Computed values

At the r2SCAN level, Ga<sub>3</sub>LaNi (space group I4mm) shows an electronic DOS in a window of about ±0.2 eV centered on the Fermi energy of 0.468 states/eV per atom, a polarization-averaged intraband plasma energy of 4.799 eV, a bare in-plane plasma frequency ω<sub>p</sub>,ab of 4.934 eV, a free-carrier plasma energy in the c direction of 4.518 eV, an orientation-averaged ρλ product of 13.08 10⁻¹⁶ Ω m² and a resistivity–mean free path product in the basal plane of 12.49 10⁻¹⁶ Ω m².